GGA-PBE gives MoSi (001) (P2$_{1}$3, No. 198) (4.9-Å-thick slab) a mean NN distance of 2.468 Å, a geometric slab thickness excluding atomic radii of 2.975 Å and a shortest nearest-neighbor distance of 2.466 Å.
MACE-MPA-0 (machine-learned potential) predicts that Zn$_{4}$TeSe$_{2}$O (P$\bar{4}$2m, No. 111) has a speed of sound (shear waves, polycrystal) of 1.872 km s⁻¹ and a θ$_{D}$ from elastic constants of 226.4 K.